First-principles data

Q: What does r2SCAN give for Sc3Sb2N2 [R-3m]?
A: The ΔEf is -1.43 eV atom⁻¹.

Q: What does HSE06 give for SiC [Aem2, No. 39]?
A: The ΔEf is -0.16 eV atom⁻¹.
Experiment gives SiC (phase not stated) a formation enthalpy of -65.3 kJ/mol (298 K, marked uncertain).